First-principles data

With hybrid DFT (HSE06), we obtain for thallium hafnium chloride in Fm-3m a calculated smallest direct gap of 5.30 eV.